First-principles data

MgZnSe₂ in P3m1 by DFT-PBEsol → ε(0) 9